Calculations on Al at the hcp Ru Σ7(0001) twist boundary (boundary loaded with 0.75 solute atoms per nm²) with RPBE (remark: the same calculation in r2SCAN missed its lab check) yield a strongest-binding-site segregation energy, relative to the most stable site in bulk Ru (negative if bound) of -0.52 eV.